## Al1 Au5 Pd6 (001) (space group #71), 18.7-Å-thick slab
BEEF-vdW results
work function φ: 5.3 eV